Simulation summary

According to TASK, Li2BaZn2O4 in P4/m has a calculated direct–fundamental bandgap difference (TASK) of 0.00 eV.

According to DFT-r2SCAN, cubic PuPt3 in Pm-3m, cubic has a density of 19.43 g cm⁻³, an E_compound − E_competing phases of -16 meV atom⁻¹ and a cohesive energy (E_coh) of 5.94 eV atom⁻¹.